Crystal  Symmetry  Theory  Theoretical band gap E$_g$ [eV]
Ba$_2$ZnN$_2$  I4/mmm, no. 139  HSE06@PBE  1.24